L12 zirconium trialuminide [#221] | PBE | electronic DOS in a window of about ±0.2 eV centered on the Fermi energy 0.447 states/eV per atom | average Fermi velocity 7.174 10⁵ m/s
orthorhombic AgW3 [#65] | PBEsol | electronic DOS in a window of about ±0.2 eV centered on the Fermi energy 0.618 states/eV per atom | average Fermi velocity 5.362 10⁵ m/s | orientationally averaged unscreened plasma frequency 6.178 eV | mean ρ0 × λ over crystal directions 8.466 10⁻¹⁶ Ω m²
hexagonal tungsten monoboride [#187] | PBE | electronic DOS in a window of about ±0.2 eV centered on the Fermi energy 0.848 states/eV per atom | average Fermi velocity 4.262 10⁵ m/s
hexagonal WC [P-6m2] | r²SCAN | electronic DOS in a window of about ±0.2 eV centered on the Fermi energy 0.129 states/eV per atom | orientationally averaged unscreened plasma frequency 3.116 eV | basal-plane Drude plasma energy ħω_p 3.140 eV | free-carrier plasma energy in the c direction 3.069 eV | mean ρ0 × λ over crystal directions 28.39 10⁻¹⁶ Ω m² | resistivity–mean free path product in the basal plane 26.86 10⁻¹⁶ Ω m²
rutile iridium(IV) oxide, under 3 GPa pressure | RPBE | electronic DOS in a window of about ±0.2 eV centered on the Fermi energy 0.506 states/eV per atom
LaIr2 [Fd-3m] | vdW-DF2 | electronic DOS in a window of about ±0.2 eV centered on the Fermi energy 0.592 states/eV per atom
cubic CaPd2 [#227], keeping the CaAl2 lattice | PBEsol | electronic DOS in a window of about ±0.2 eV centered on the Fermi energy 0.599 states/eV per atom
orthorhombic CNNbTa [#25] | WC | electronic DOS in a window of about ±0.2 eV centered on the Fermi energy 0.540 states/eV per atom | average Fermi velocity 3.642 10⁵ m/s